clean Ir(111) surface, N atom (in C6H18N3Ti; bonded to 2 C and Ti, and to Ir of the surface; one of 2 alike) of the adsorbed product of the step Ti(NMe2)4 → Ti(NMe2)3* + NMe2*, coverage 0.98 per nm²; RPBE ΔSCF on r2SCAN+rVV10 geometries (remark: not checked against measurements; the product may have lower forms); core-level N 1s binding-energy shift (relative to N bonded to 2 C and Ti in gaseous Ti(NMe2)4, after adding the adsorbate-free surface's work function): 1.20 eV
bare (0001) face of beta-Si₃N₄, N atom (bonded to H and 2 Si, and to Si of the surface) of intact adsorbed SiMe3(NHSiMe3), coverage 0.67 per nm²; PBEsol ΔSCF on r2SCAN+rVV10 geometries (remark: not checked against measurements; the surface is metastable, as it has a lower form; at best metastable, as a reacted form is lower); core-level N 1s binding-energy shift (relative to N bonded to H and 2 Si in gaseous SiMe3(NHSiMe3)): 2.00 eV